Calculated properties

Cu(100) (clean surface), ordered monolayer of the thiol C6H6S (R-SH → RS* + ½ H2, R = phenyl), packing density 5.26 molecules/nm², 2 per supercell | BEEF-vdW on rev-vdW-DF2 geometries (remark: not checked against measurements; without the metal adatoms that real thiolates bind) | per-molecule reaction energy ΔEr (from the uncoated surface and gaseous reactant, ΔEr < 0 favorable) -1.09 eV